O diffusion along the Σ7 (21-30)[0001] symmetric tilt grain boundary in hcp Ru by RPBE (remark: the same calculation in r2SCAN missed its lab check) => relative energy of substitutional O, referenced to the most stable O state there 0.35 eV, energy of the O interstitial relative to the lowest-energy O configuration there 0.00 eV
(110) surface of silicon with every outermost atom terminated by a single hydrogen atom, etch step (*Si)(*SiH)2Si• + IF5(g) → (*Si)(*SiH)2SiF + IF4(g) (the dangling bond taking F from IF5), cell area 1.25 nm² by HSE06-D3(BJ)//r2SCAN+rVV10 (remark: not checked against measurements) => pre-reaction adsorption energy (negative = favorable) -0.49 eV, energy of the separated products relative to the separated reactants -1.72 eV
zirconium boride (P6/mmm), Na substitutional on Zr ($\mathrm{Na_{Zr}}$) by PBEsol on r2SCAN geometries (remark: not checked against measurements; may not be converged with the cell's size) => dissolution energy of Na with elemental bulk Na and Zr as reference states 4.60 eV
reaction Ir(EtCp)(chd)* → Ir(chd)* + (EtCp)* on Ir(211) precovered with 7.7 O per nm², 1.82 nm² cell, chd: 1,3-cyclohexadiene by harmonic transition-state theory on optB88-vdW//rev-vdW-DF2 (remark: the same calculation in rev-vdW-DF2 missed its lab check on clean surfaces' barriers; the barrier may be too high, as the path starts above the reactants' lowest state; may be too fast, as any rise to the separated fragments isn't counted) => log10 of the probability of reaction per impinging gas molecule at 300 °C, provided the layer does not block it 0.0
4H-carborundum (P6$_{3}$mc), Be–Be complex ($\mathrm{Be_{Si}}$–$\mathrm{Be_{Si}}$), ground-state structure at each charge state q by DD-r2SCAN (remark: not checked against measurements) => charge-state transition level (0/-) referenced to the VBM 0.46 eV, linear pressure coefficient of ε(0/-1) − E$_{VBM}$ 2 meV/GPa, shift per unit pressure of the (0/-1) trap depth measured from the conduction band edge, E$_{C}$ − E$_{T}$ 1 meV/GPa
hexagonal gallium mononitride, Cd substitutional on Ga ($\mathrm{Cd_{Ga}}$), charge 0, spin 1/2, about Cs symmetry, nucleus: Ga with 4 N at 1.93 to 1.94 Å, 1.94 Å from the atom with the most spin, mean of 2 alike by PBEsol on HSE06 geometries (remark: the isotropic part lacks core polarization) => ⁶⁹Ga isotropic hyperfine coupling -46.1 MHz, ⁶⁹Ga anisotropic hyperfine parameter b (A∥ = a + 2b) 1.88 MHz
α-AlF3(01-12) at its fivefold site, ligand transfer F* + SiCl4 → Cl* + SiFCl3, which hands Cl to a top Al atom (originally bonded to 5 F; already with 1 Cl in place of as many F), 1.92 nm² cell by r2SCAN+rVV10 (remark: not checked against measurements; other bonds change too; the ligand ends on another atom) => net reaction energy including product desorption, relative to the separated reactants -0.20 eV, E$_{des}$ of the gaseous product 0.13 eV
HfO$_{2}$ (polar orthorhombic Pca2₁) doped with Tb on 6.25% of the cation sublattice and charge-balanced by vacancies on 1.56% of O sites, stress-free cell, one SQS of composition Hf$_{30}$Tb$_{2}$O$_{63}$, uniform +P to -P reversal, polar ↔ spacer layers by HSE06 on r2SCAN+rVV10 geometries (remark: not checked against measurements; may be too low, as this method's own top may lie elsewhere; another path to the same state is lower) => polarization switching barrier 51.8 meV per formula unit
SrTiO$_{3}$ in the cubic Pm-3m structure with 2.08% of the O atoms replaced by F (1.0×10²¹ cm⁻³), neutral dopants in a periodic supercell, undoped r2SCAN lattice parameters by r2SCAN meta-GGA (remark: the same calculation in HSE06 missed its lab check; forms that distort the whole host were lower) => relative shift in the optical (conductivity) effective mass caused by the spin–orbit interaction (undoped host, rigid-band model, matched electron concentration) 1 %
MFM capacitor at 0 V (ferroelectric: tetragonal P4mm BaTiO$_{3}$ (001), both electrodes: Pt (001)), 17-cation-plane film, TiO$_{2}$-ended, fcc Pt epitaxially strained to the film, abrupt interfaces, one polar domain, outermost cation layer at the top interface 100 % Nb, positive bound charge at the top interface by r2SCAN+rVV10 (remark: the same calculation in HSE06 missed its lab check) => n-type Schottky barrier with polarisation pointing away from the interface 0.41 eV, Φ$_{n}$ (P pointing toward the interface) 0.71 eV, Φ$_{p}$ (P pointing away from the interface) 1.82 eV, hole barrier Φ$_{h}$ at the interface with positive bound polarization charge 1.52 eV
zircon-type hafnium(IV) silicate, Si–Y complex ($\mathrm{Si_{Hf}}$–$\mathrm{Y_{Hf}}$), charge -2, spin 1/2, about C1 symmetry, nucleus: Hf with 8 O at 2.03 to 2.31 Å, 3.45 Å from the atom with the most spin by HSE06 hybrid DFT => ∫(ρ↑ − ρ↓) dV over the atom's Voronoi cell 0.001 electrons, atomic d spin population ρ$_{d}$ (PAW sphere) 0.001 electrons
gaseous CrO2(OiPr)2, name: diisopropoxodioxochromium by ωB97M-V without VV10//ωB97X-D3(BJ) => molecular dipole moment 3.38 D
anatase TiO2 (I41/amd) with Cl on 1.56% of the O sites (9.1×10²⁰ cm⁻³), periodic array of neutral dopants, at the undoped r2SCAN lattice, site symmetry m, no spin-orbit coupling by r2SCAN meta-GGA (remark: not checked against measurements; another form is close in energy, and other methods may prefer it) => E$_{F}$ − E$_{C}$ (undoped host with the same number of electrons in jellium) 0.317 eV
reactant-side complex in the gas-phase protolytic ligand exchange ZrCl$_{4}$ + (CH$_{3}$)$_{3}$CNH$_{2}$ → Zr((CH$_{3}$)$_{3}$CNH)Cl$_{3}$ + HCl, spin-zero state by r2SCAN-D4//ωB97X-D3(BJ) (remark: not checked against measurements) => ΔH(298 K) relative to separated reactants -90.1 kJ/mol
CNH adsorbed on Al-terminated NiAl(100) by rev-vdW-DF2 => Bader charge on the adsorbate (net) -2.54 e, work function change upon adsorption at one adsorbate per 1.0 nm² -0.24 eV, highest unscaled harmonic adsorbate frequency ω$_{max}$ 3353 cm^-1
CO adsorbed on Al/Cu-terminated η2-CuAl(001) (axes b < c < a) by rev-vdW-DF2 (remark: this method missed its lab check on binding energies) => harmonic ΔG$_{ads}$ at 200 °C, 10 Pa 0.33 eV, harmonic ΔG$_{ads}$ at 300 °C, 10 Pa 0.55 eV, harmonic ΔG$_{ads}$ at 400 °C, 10 Pa 0.76 eV